First-principles data

tetragonal ordered Ge0.25Si0.75 (space group P-4m2, No. 115), substitutional Y on the Ge site, ordered alloy by HSE06 hybrid DFT (remark: may be too deep; this method missed its lab check) -> (1−/0) CTL above the VBM 0.28 eV, (1−/0) CTL below the CBM 0.64 eV